DFT results

Formula, Case, Theory, Remark, Result
N on O's site in amorphous In-Ga-Zn oxide (In:Ga:Zn = 4:2:3), "at an O site originally bonded to Ga at 1.89 Å, Ga at 1.92 Å, In at 2.29 Å, In at 2.30 Å", HSE06 (relaxed in HSE06), "a learned potential made the glass; not checked against measurements, and a related check on crystals missed; one site in one model", donor ionization energy (+1/0) 0.54 eV; (0/−1) acceptor level below the conduction band 0.94 eV; (+1/−1) transition level above the valence band 1.56 eV; (+1/0) donor level above the valence band 1.75 eV; acceptor ionization energy (0/−1) 1.36 eV
F_O defect in amorphous InGaZnO4 with a low mass density of 5.24 g cm⁻³, O site originally coordinated by Ga (1.82 Å) and two In (2.15 and 2.19 Å), DD-PBE0, a learned potential made the glass; not checked against measurements; one site in one model; includes a lasting rearrangement of the glass, (+1/−1) transition level below the conduction band -0.16 eV
N on O's site in amorphous In-Ga-Zn oxide (In:Ga:Zn = 3:2:1), "at an O site originally bonded to Ga at 2.00 Å, In at 2.15 Å, In at 2.17 Å, In at 2.23 Å", r2SCAN, "a learned potential made the glass; not checked against measurements, and a related check on crystals missed; the RPA puts such levels lower in energy; one site in one model", (+1/−1) transition level below the conduction band 0.65 eV
an interstitial O2 molecule in amorphous In-Ga oxide (In:Ga = 1:2), "at a site beside a void where it rests at charge 0 as a triplet O2 molecule, with O bonded to no metal, and O bonded to no metal", HSE06 (relaxed in HSE06), "a learned potential made the glass; not checked against measurements, and a related check on crystals missed; one site in one model", (0/−2) transition level below the conduction band 0.98 eV; (0/−1) acceptor level below the conduction band 1.16 eV; (−1/−2) double acceptor level below the conduction band 0.81 eV
interstitial O in amorphous In2O3, "at a site where it rests at charge 0 as a peroxide ion, with O bonded to In at 2.12 Å, In at 2.20 Å, and O bonded to In at 2.17 Å, In at 2.21 Å", DD-PBE0, "a learned potential made the glass; not checked against measurements, and a related check on crystals missed; a single hole may be bound too weakly; one site in one model", (0/−1) acceptor level below the conduction band 0.11 eV; (−1/−2) double acceptor level below the conduction band 0.92 eV; acceptor ionization energy (0/−1) 2.56 eV; (−1/−2) double acceptor level above the valence band 1.74 eV
one N atom replacing one O atom in amorphous In-Ga oxide (In:Ga atomic ratio 2:1), in place of an O atom that had two Ga neighbors at 1.86 and 1.94 Å and one In neighbor at 2.26 Å, HSE06 (relaxed in HSE06), "a learned potential made the glass; not checked against measurements, and a related check on crystals missed; the RPA puts such levels lower in energy; one site in one model", (+1/−1) transition level below the conduction band 0.52 eV
an O vacancy holding one H in amorphous In-Ga oxide (In:Ga = 1:5), mean over 11 sites with 3 Ga around the site, HSE06, "a learned potential made the glass; not checked against measurements; the RPA puts such levels lower in energy; some of its traps are shallow in r2SCAN, and may ionise in a larger cell", (+1/−1) transition level below the conduction band -0.35 eV; EC − ε(+1/-1) after any downhill hop in each charge state -0.44 eV
a-In-Ga-Zn-O (In:Ga:Zn = 2:1:3) containing an O_i defect, "at a site where it rests at charge 0 as a peroxide ion, with O bonded to In at 2.16 Å, In at 2.25 Å, In at 2.29 Å, and O bonded to Zn at 2.07 Å, Zn at 2.10 Å", HSE06 (relaxed in HSE06), "a learned potential made the glass; not checked against measurements, and a related check on crystals missed; one site in one model; includes a lasting rearrangement of the glass; a lower form of another sort isn't counted", (−1/−2) double acceptor level below the conduction band 1.26 eV; (−1/−2) double acceptor level above the valence band 1.03 eV